At the mBEEF level, a sheet of Cu2Sb2S5 [C2/m] (1 layer) (remark: doubtful: it includes the strain energy of another functional's geometry) shows a formation energy of -0.14 eV per atom.
According to HSEsol, Ba2Au3AgGa4 [P-4m2, #115] has a D(E) averaged from about 0.4 eV below to about 0.4 eV above E_F of 0.464 states/eV per atom.
According to r2SCAN+rVV10, a Ti2Co2In(100) slab [P4/mbm, #127] (10.5-Å-thick slab) (remark: doubtful: it includes the strain energy of another functional's geometry) has a surface energy of 2.22 J/m2.
At the HSE level, the point defect Si_Ge in Sc4Ge2Sb [I-42d, #122] (substitution level 1/8) shows a D(E) averaged from about 0.4 eV below to about 0.4 eV above E_F of 0.644 states/eV per atom.
According to GGA-PBEsol, the (100) surface of RuIn3 [Pnma] (10.9 Å film) has a D(E) averaged from about 0.2 eV below to about 0.2 eV above E_F of 0.556 states/eV per atom.
According to r²SCAN, Zn substituting for Cu in Zr3PdCu2Al3 [P-62m] (1 in 12) has a unit-cell edge length a of 6.586 angstrom, a lattice constant c of 4.059 angstrom, an average distance from the dopant site to its 9 nearest neighbors of 2.756 angstrom and a relative change in volume per atom of 0.244 %.
According to r²SCAN, Li4Al3GaSe8 [I-4m2] has a V/N of 22.9 Å^3/atom.
According to TASK, the (100) surface of CaWO4 [I41/amd] (11.0 Å film) has an ionization potential of 7.87 eV.
According to r²SCAN, the point defect Te_B in AlB2-type HfB2 [P6/mmm, #191] (substitution level 1/16) has a D(E) averaged from about 0.4 eV below to about 0.4 eV above E_F of 0.256 states/eV per atom.
According to HSE, the point defect Se_O (site 3 of 4) in NaH2S2O4 [C2, #5] (dopant: Se, 6.25%) has a calculated largest gap near E_F of 4.355 eV and a calculated gap between the highest occupied and lowest unoccupied levels of 4.355 eV.
At the r²SCAN level, Hf2CrIr [P4/mmm] shows an elastic constant C13 of 120.3 GPa, an elastic constant C33 of 290.1 GPa, an elastic constant C44 of 92.06 GPa, a highest spin moment of any atom of 1.690 Bohr magnetons, a ν_VRH of 0.315 and a longitudinal wave velocity of the polycrystalline aggregate of 4.292 km s⁻¹.
According to r²SCAN, the point defect P_S in CoTeS2 [R-3m, #166] (dopant: P, 12.5%) has a D(E) averaged from about 0.4 eV below to about 0.4 eV above E_F of 0.372 states/eV per atom.
According to r²SCAN, a TiVAl2(100) slab [I4/mmm, #139] (5.8-Å-thick slab) (remark: doubtful: the cells may be in different spin or electronic states, so their differences needn't come from the stated change) has a WF of 4.20 eV.
At the r²SCAN level, a Hg5S2Se2Te(100) slab [I-4m2, #119] (8.7-Å-thick slab) shows an ionization potential of 5.37 eV.
According to r²SCAN, a L12 Fe3Pt(311) slab (5.5-Å-thick slab) has an average distance from each atom to its closest neighbor of 2.518 angstrom, a film thickness measured between the outermost atomic centers of 4.360 angstrom and a shortest interatomic distance of 2.452 angstrom.
At the HISS level, an Ir5CoAl4(110) slab [P4/mmm, #123] (4.2-Å-thick slab) shows a D(E) averaged from about 0.2 eV below to about 0.2 eV above E_F of 0.306 states/eV per atom, a spin polarisation near the Fermi level of -7.66 % and a highest spin moment of any atom of 2.420 Bohr magnetons.